| formula | space group | method | result |
|---|---|---|---|
| TiTaNiAu | P4mm | r2SCAN | imaginary part of the interband dielectric function at 0.5 eV 8.1; imaginary part of the interband dielectric function at 0.75 eV 17; imaginary part of the interband dielectric function at 1 eV 39; imaginary part of the interband dielectric function at 1.25 eV 28; imaginary part of the interband dielectric function at 1.5 eV 20; imaginary part of the interband dielectric function at 2 eV 28 |
| LaMg2Ga | Cmcm | r2SCAN | La 5d PDOS at EF (states/eV/La atom) 0.65; La 4f PDOS at EF (states/eV/La atom) 0.047; Ga 4s PDOS at EF (states/eV/Ga atom) 0.010; Ga 4p PDOS at EF (states/eV/Ga atom) 0.14 |
| HoMgSn | I4/mmm | r2SCAN | unscreened intraband plasma energy 3.21 eV; minimum unscreened plasma energy over polarizations 2.18 eV; lowest plasmon energy ħω_pl 13.73 eV; percentage of solar radiation absorbed by an opaque slab 50 %; luminous transmittance T_lum for a 10 nm thin film 27 %; bandwidth of hyperbolic dispersion 0.00 eV |
| RbK3Pa2Se6 | C2/m | r²SCAN+rVV10 | energy above the ground-state hull 49 meV/atom; E_coh per atom 4.40 eV/atom; ρ 4.92 g/cm³; ΔEf with SOC -1.604 eV/atom |
| Y6SnP2Te3 | C2/m | r²SCAN+rVV10 | mean imaginary part of the interband dielectric function from 800 to 2500 nm 7.5 |
| CsRbAgF4 | Cmcm | HSE06 | calculated minimum direct energy gap 0.24 eV |
| TlCuZrTeS2 | Cmcm | r²SCAN+rVV10 | free-carrier plasma frequency 0.82 eV; rms electron group velocity at EF 2.89 ×10⁵ m/s; interconnect figure of merit ρλ 225 ×10⁻¹⁶ Ω m²; plasma frequency along the direction where it is lowest 0.28 eV; ωp,max 1.05 eV; ρ × λ (best axis) 155 ×10⁻¹⁶ Ω m² |
| La8Pd5Pt | I-4 | r2SCAN | density of states at the Fermi energy including spin-orbit interaction 1.03 per eV per atom |